DFT results

formula	space group	functional	formation energy [eV/atom]
MgRh₂P₂	#139	DFT (r2SCAN)	-0.75
Hf3RhC	Cmcm	DFT (r2SCAN)	-0.81
NbCoRhIn	#216	DFT (r2SCAN)	-0.34
Ti₃Mn₃SiAs₂	#189	DFT (r2SCAN)	-0.75
Hf₃Ru₂Zn	#123	DFT (r2SCAN)	-0.65
Mg₆Ag₁₀In	#162	DFT (r2SCAN)	-0.11
Sc₅Mg₂Ir₂Au	#127	DFT (r2SCAN)	-0.63
YRh6Zn5	Immm	DFT (r2SCAN)	-0.51
Ca4TiTa3N8	R-3m	DFT (r2SCAN)	-1.50
CH₄NaO₇P₂Sm	#14	r²SCAN+rVV10	-2.03
Ca₂CrH₆	#225	DFT (r2SCAN)	-0.47
Ba₂AgS₂I₂	#139	r²SCAN+rVV10	-1.68